* gas-phase reaction WOCl4 + H2O → WOCl3(OH) + HCl: transition-state theory on PBE0-D3(BJ) (remark: not checked against measurements; the barrier from the reactants' complex may be much higher) log10(k_obs/s⁻¹) under pseudo-first-order conditions, 100 Pa co-reactant, 200 °C 0.6, log10(k_obs/s⁻¹) under pseudo-first-order conditions, 100 Pa co-reactant, 300 °C 1.0, log10(k_obs/s⁻¹) under pseudo-first-order conditions, 100 Pa co-reactant, 400 °C 1.3
* non-crystalline In₂O₃, O atom (bonded to 4 In at 2.14 to 2.32 Å), no defects, quench #2: DFT (r2SCAN) (remark: such values missed their lab check; a learned potential made the glass; the sign means little, as η is near 1) ¹⁷O quadrupole coupling constant (C_Q) -1.55 MHz, asymmetry parameter η of the electric field gradient tensor 0.99
* the gas-phase silylation MoI4 + SiH4 → Mo(SiH3)I3 + HI: transition-state theory with Eckart tunneling on r²SCAN-D4//ωB97X-D3(BJ) (remark: not checked against measurements) decadic logarithm of the reaction rate constant in cm³ per molecule per second at 100 °C in the high-pressure limit -31.0, decadic logarithm of the reaction rate constant in cm³ per molecule per second at 200 °C in the high-pressure limit -27.0, decadic logarithm of the reaction rate constant in cm³ per molecule per second at 300 °C in the high-pressure limit -24.3, decadic logarithm of the reaction rate constant in cm³ per molecule per second at 400 °C in the high-pressure limit -22.3
* the gas-phase dissociative ionization e⁻ + GeH2(NH2) → GeH2 + NH2⁺ + 2 e⁻: r²SCAN-D4//ωB97X-D3(BJ) (remark: not checked against measurements) thermodynamic energy threshold E_thr at 0 K 13.72 eV
* layered hexagonal (held flat) GaN with Lu on 8.33% of the cation sites, clamped to the wurtzite phase's (0001) plane at +2% biaxial strain, one quasi-random Ga44Lu4N48 cell: DFT (LDA) (remark: not checked against measurements) energy relative to the wurtzite film 414.2 meV per formula unit
* clean Ru(0001), ordered monolayer of the amine C6H7N (R-NH2 → RNH2*, R = phenyl), coverage 3.17 molecules nm⁻², 1 per surface cell: optB88-vdW on rev-vdW-DF2 geometries (remark: not checked against measurements; noisy by about 0.05 eV) work function of the bare surface 5.32 eV
* La_Hf + V_O complex at the (010)-plane 180° domain wall in Pca2₁ orthorhombic Hf₀.₅Zr₀.₅O₂, wall: locally Pbca with tetragonal pattern reversed and polar layers in register, cation order: alternating planes along c, charge: +1, defect positions: (0, 0, 0) and (-0.25, -0.25, -0.25) in nonpolar parent cell, site: O (CN 3), wall area per complex: 53 Å², wall motion: O crosses cation plane: LDA on r²SCAN+rVV10 geometries (remark: not checked against measurements; uncorrected for its images' field, which can attract the wall) activation energy of the single wall step that crosses the defect, taken in the easier direction 0.584 eV, domain-wall step barrier through the defect, harder direction 1.789 eV, maximum cumulative energy rise as the domain wall passes the defect, easier direction 0.855 eV, maximum cumulative energy rise as the domain wall passes the defect, harder direction 2.079 eV
* an extra Sn atom in amorphous Ti42C17N41, relaxed from the largest voids, mean over sites: RPBE on r²SCAN geometries (remark: not checked against measurements; a learned potential made the glass; the glass settled further at some sites) solution energy with respect to elemental bulk Sn 1.50 eV
* Na–Ti pair (neutral atoms, isolated), pair energy minus the sum of the isolated-atom energies, lowest state found: scalar-relativistic CCSD(T) (remark: not checked against measurements) pair potential V(r) at r = 0.4 Å 1072.5 eV, pair potential V(r) at r = 0.45 Å 765.8 eV, pair potential V(r) at r = 0.5 Å 555.6 eV, pair potential V(r) at r = 0.6 Å 312.0 eV, pair potential V(r) at r = 0.7 Å 190.9 eV, pair potential V(r) at r = 0.8 Å 126.0 eV
* In₂PtSr [Cmcm], r2SCAN-optimized geometry with lattice parameters a < c < b: r²SCAN+SOC + Boltzmann transport with a constant mean free path (remark: not checked against measurements) transverse Lorentz-force magnetoresistance Δρ/ρ (mean over three axes, B × MFP = 100 T nm) 2.3 %, transverse Lorentz-force magnetoresistance Δρ/ρ (mean over three axes, B × MFP = 1000 T nm) 64 %, three-axis-averaged longitudinal orbital magnetoresistance at Bλ = 100 T·nm 0.50 %, three-axis-averaged longitudinal orbital magnetoresistance at Bλ = 1000 T·nm 11 %
* otherwise H-covered Si(001)-2×1, band of the Si-H stretch of SiH bonded to three Si (one mode per cell) at the reacting site after the step Si2H6(g) → Si2H5* + H* (at the two atoms of one dimer (bare Si and bare Si)), 2.4 nm² cell: rev-vdW-DF2 (remark: not checked against measurements; the product may have lower forms) IR intensity per cell with the field normal to the surface 12 km/mol
* SrHfO₃ with the perovskite structure, biaxially strained (110) film, ε = +2%, Pnma structure: r²SCAN+rVV10 (remark: not checked against measurements) mean distance between strontium and its coordinating neighbours 2.715 Å, d_min of Sr bonds 2.545 Å, effective CN of Sr atoms 8.4, maximum atomic displacement of Sr relative to its ideal position 0.19 Å, mean distance between hafnium and its coordinating neighbours 2.092 Å, d_min of Hf bonds 2.080 Å